crystal; space group; system; theory; computed energy band gap [eV]; experiment
trigonal BiSF; P3m1; -; r2SCANh; 2.2; -
hexagonal aluminium phosphate (AlPO4); P6222; -; r²SCAN; 6.2; AlPO4 (phase not stated): optical gap = 8.1 eV
BaSiO3; Pm-3m; on the lattice of SrSiO3; WC; 2.9; -
trigonal WMo3S4Se2Te2; P3m1; P3m1 order with 4% unlike pairs; mBEEF; 0.0; -